Simulation summary

trigonal Zr8Sn4CN3 (P-3m1) was studied in r2SCAN, where its crystallographic density Dx equals 7.47 g/cm³, its energy above the lowest-energy combination of other phases equals 43 meV per atom, its crystal binding energy relative to isolated atoms equals 6.17 eV per atom and its density of states at the Fermi energy equals 0.38 per eV per atom.
cubic ordered Mg0.5Cd0.5 (Pm-3m) was studied in r²SCAN+rVV10, where its crystallographic density Dx equals 5.52 g/cm³, its energy above the lowest-energy combination of other phases equals 19 meV per atom, its crystal binding energy relative to isolated atoms equals 1.65 eV per atom and its density of states at the Fermi energy equals 0.31 per eV per atom.